Simulation summary

[r²SCAN+rVV10] H-terminated Si0.5Ge0.5(100)-(2×1) (one H per dimer atom), surface Ge atom (bonded to H and 2 Ge, and to Zn of the adsorbate; 0.1 Å above the adsorbate-free surface's top heavy atom) beside reacted ZnMe2 (split into CH3Zn (on Ge) and CH3 (on Si)), adsorbed at an areal density of 0.82/nm² (remark: one random arrangement of the alloy; other products may be lower): germanium–hydrogen bond length = 1.55 Å, d(Ge–Ge) = 2.45 Å, Ge–Zn(ads) bond length = 2.36 Å